| Formula | System | Method | Remark | Result |
|---|---|---|---|---|
| a-SiO2 slab with 4.1 surface OH per nm² | reaction O-H* + Hf(OiPr)4 → O-Hf(OiPr)3* + iPrOH (Hf(OiPr)4 = tetraisopropoxohafnium) at a full inhibitor layer of (dimethylamino)trimethylsilane (bound by SiMe3(NMe2) + H* → SiC3H9* + C2H7N; 2.8 per nm²), 1.45 nm² surface unit cell | rev-vdW-DF2//r2SCAN+rVV10 | not checked against measurements; one patch of a glass that a learned potential made; the slab has a lower form | apparent barrier (transition state vs. separated reactants) 0.77 eV; transition-state energy relative to the adsorbed state 1.54 eV; transition-state destabilization by the inhibitor (positive if raised), inhibited minus uninhibited surface at their respective best sites 1.94 eV; reaction energy before product desorption, relative to the separated reactants 0.69 eV; ΔE, separated reactants → separated products 0.64 eV |
| amorphous Si2N2O surface terminated with 1.7 NH2, 3.4 OH and 3.4 NH groups per nm² | reaction O-[C3H9Si]* + HfCl4 → O-HfCl3* + [C3H9Si]Cl at a full inhibitor layer of (dimethylamino)trimethylsilane (bound by SiMe3(NMe2) + H* → SiC3H9* + C2H7N; 2.5 per nm²), 1.18 nm² surface unit cell | r2SCAN+rVV10 | not checked against measurements; its edge-sharing tetrahedra may be unusually reactive; one patch of a glass that a learned potential made; the slab has a lower form | apparent barrier (transition state vs. separated reactants) 1.40 eV; transition-state energy relative to the adsorbed state 1.95 eV; reaction energy before product desorption, relative to the separated reactants 0.28 eV; ΔE, separated reactants → separated products 0.82 eV |
| amorphous Si3N4 surface with 4.3 NH2 nm⁻² and 4.3 NH nm⁻² | reaction [C2H3O2]* + HfCp(OMe)3 → OMe* + [C2H3O2]Hf(C5H5)(OMe)2 (HfCp(OMe)3 = (cyclopentadienyl)trimethoxohafnium) at a full inhibitor layer of acetic acid (bound by AcOH + NH2* → C2H3O2* + NH3; 4.3 per nm²), less one molecule per cell,, 1.16 nm² surface unit cell | optB88-vdW//r2SCAN+rVV10 | not checked against measurements; its edge-sharing tetrahedra may be unusually reactive; one patch of a glass that a learned potential made; the slab has a lower form | apparent barrier (transition state vs. separated reactants) 0.50 eV; transition-state energy relative to the adsorbed state 1.73 eV; reaction energy before product desorption, relative to the separated reactants -1.20 eV; ΔE, separated reactants → separated products -0.23 eV |
| bare Mo(110) | reaction MoOCl4 → MoOCl3* + Cl* at a full inhibitor layer of bis(dimethylamino)dimethylsilane (bound by SiMe2(NMe2)2 → SiC6H17N2* + ½ H2; 2.0 per nm²), less one molecule per cell,, 1.54 nm² cell | r2SCAN+rVV10 | not checked against measurements | apparent barrier (transition state vs. separated reactants) -6.58 eV; transition-state energy relative to the adsorbed state 0.04 eV |
| a-Al2O3 slab with 7.2 surface OH per nm² | reaction AlMe3 → AlMe2* + Me* (AlMe3 = trimethylaluminium), 1.11 nm² surface unit cell | HSE06-D3(BJ)//r2SCAN+rVV10 | r2SCAN+rVV10 missed its lab check on barriers; one patch of a glass that a learned potential made; other bonds change too; the slab has a lower form | apparent barrier (transition state vs. separated reactants) -1.32 eV |
| bare Ru(0001) | reaction Ta(NMe2)5 → C10H29N5Ta* + H* (by C-H scission; Ta(NMe2)5 = pentakis(dimethylamido)tantalum) at a full inhibitor layer of (dimethylamino)trimethylsilane (bound by SiMe3(NMe2) → SiC5H14N* + ½ H2; 1.9 per nm²), 1.57 nm² cell | rev-vdW-DF2//r2SCAN+rVV10 | not checked against measurements; an unconfirmed saddle; the inhibitors move aside, over an unknown barrier | apparent barrier (transition state vs. separated reactants) 0.31 eV; transition-state energy relative to the adsorbed state 0.85 eV; transition-state destabilization by the inhibitor (positive if raised), inhibited minus uninhibited surface at their respective best sites 1.77 eV |
| clean TiN(100) | reaction [C3H7O]* + Ru(EtCp)2 → EtCp* + [C3H7O]Ru(EtCp) (Ru(EtCp)2 = bis(ethylcyclopentadienyl)ruthenium) at a full inhibitor layer of isopropanol (bound by iPrOH → C3H7O* + ½ H2; 5.0 per nm²), less one molecule per cell,, 1.78 nm² surface unit cell | r2SCAN+rVV10 | not checked against measurements; from a constrained structure, not a true saddle | apparent barrier (transition state vs. separated reactants) 5.01 eV; transition-state energy relative to the adsorbed state 5.70 eV |
| FSG dielectric (SiOF) with [F] = 7 at.% (Si36F8O68) | reaction Si-F + H2O → Si-OH + HF of one molecule with one Si-F bond, single 1.58 Å bond chosen as typical, d(Si–F) = 1.58 Å and d(Si–O) = 1.60, 1.61, 1.61 Å at the attacked Si, leaving F coordinated to 1 Si | PBE0-D3(BJ) on r2SCAN+rVV10 geometries | barely checked against measurements; the glass is a bond-switching model; probably about 0.2 eV too low, to judge by coupled cluster on molecules | transition-state energy relative to the gas-phase molecule and pristine glass 1.01 eV; activation barrier ΔE‡ referenced to the molecule's most stable precursor state at the bond 0.94 eV |
| amorphous WO3 with 4.1 OH per nm² (a model of tungsten's native oxide) | reaction [C2H3O2]* + Hf(NMe2)4 → NMe2* + [C2H3O2]Hf(NMe2)3 (Hf(NMe2)4 = tetrakis(dimethylamido)hafnium) at a full inhibitor layer of acetic acid (bound by AcOH + OH* → C2H3O2* + H2O; 3.4 per nm²), less one molecule per cell,, 1.46 nm² cell | optB88-vdW//r2SCAN+rVV10 | not checked against measurements; from a constrained structure, not a true saddle; may be too low, as electrons probably enter the slab's coarsely sampled conduction band; one patch of a glass that a learned potential made | apparent barrier (transition state vs. separated reactants) -0.08 eV; transition-state energy relative to the adsorbed state 1.62 eV |
| Cu2O(100) slab with 5.6 bridge-bonded OH per nm² (native Cu oxide model) | reaction O-H* + Ru(cymene)(chd) → O-Ru(chd)(cymene·H)* (Ru(cymene)(chd) = (1,3-cyclohexadiene)(p-cymene)ruthenium), 1.43 nm² surface unit cell | HSE06-D3(BJ)//r2SCAN+rVV10 | r2SCAN+rVV10 missed its lab check on barriers; a lower path may exist | apparent barrier (transition state vs. separated reactants) 0.80 eV |
| amorphous TiO2 with 4.1 OH per nm² | reaction O-[C5H13O2Si]* + MoO2Cl2 → O-MoOCl2(O[C5H13O2Si])* at a full inhibitor layer of trimethoxy(propyl)silane (bound by Si(nPr)(OMe)3 + H* → SiC5H13O2* + CH4O; 2.0 per nm²), less one molecule per cell,, 1.46 nm² cell | r2SCAN+rVV10 | not checked against measurements; from a constrained structure, not a true saddle; one patch of a glass that a learned potential made | apparent barrier (transition state vs. separated reactants) -0.20 eV; transition-state energy relative to the adsorbed state 1.04 eV |
| non-crystalline Si4O5N2 | reaction Si-O + HF → Si-F + H-O of one molecule with one Si-O bond, 3 typical bonds, averaged | r2SCAN+rVV10 | barely checked against measurements; a learned potential made the glass; probably about 0.2 eV too low, to judge by coupled cluster on molecules; at some sites the attacked bond doesn't fully break; at some sites a higher saddle may lie on the way | transition-state energy relative to the gas-phase molecule and pristine glass 1.03 eV; activation barrier ΔE‡ referenced to the molecule's most stable precursor state at the bond 1.49 eV |